Computed values

According to r2SCAN+rVV10, Fm-3m NiSi2(110) on P2/c Lu2WO6(001) has a shortest interfacial contact distance of 1.67 Å.
At the DFT-r2SCAN level, crystalline Ir3Pt on amorphous ZrO2 (remark: a learned potential made the glass) shows a vacuum WF of the gate electrode with the dielectric removed of 5.601 eV and an unrelaxed work of separation of 1.344 J m-2.
According to DFT-r2SCAN, RhGa deposited on Ge(111) has an interfacial energy per unit area (γ_int) of 0.69 J m-2.
At the r2SCAN+rVV10 with HSE06 band edges level, a LaPd3(110) (Pm-3m) contact to BaTiO3(11-20) (R3m) (remark: this method failed a lab check: a barrier's change between two metals on one substrate) shows a Φ_Bn of 0.27 eV and a Φ_Bp of 3.40 eV.
At the r2SCAN+rVV10 level, Ta3N5(011) with a Cu(111) overlayer (remark: this method failed its lab check) shows a work of interfacial separation per unit area of 1.39 J m-2, a work of adhesion (limited to the metal's work of cohesion) of 1.39 J m-2 and an equilibrium contact angle of 105 deg.
According to r2SCAN+rVV10 with HSE06 band edges, a CoPt(100) (P4/mmm) contact to Y2Si2O7(110) (C2/m) (remark: this method failed a lab check: a barrier's change between two metals on one substrate) has a Φ_Bn of 2.17 eV and a Φ_Bp of 4.44 eV.
At the r2SCAN+rVV10 level, BP(100) (F-43m) on a GeS(100) (Pnma) substrate shows an interface separation energy of 2.11 J m-2, a shortest interfacial contact distance of 1.83 Å and an interface dipole potential of 0.32 eV.
According to a dielectric-dependent hybrid + SOC, the KNbO3/BiGaO3 interface, coherently strained to (001)-oriented PbTiO3 has a band offset VBM(first layer) − VBM(second layer) of -0.706 eV, a calculated band gap E_g of the first layer of 2.958 eV and a calculated band gap E_g of the second layer of 3.101 eV.